At the r2SCAN level, Bi$_{\mathrm{Sb}}$ in Sc$_2$Y$_2$CSb$_2$ (I4/mmm) (1 out of 10) shows a density of states within about 0.4 eV of the Fermi level of 0.703 states/eV per atom.

At the HSE06 level, the Y$_2$CF$_2$ (11$\bar{2}$0) surface (P$\bar{3}$m1) (5.4 Å thick film) shows a surface energy of 1.71 J/m2.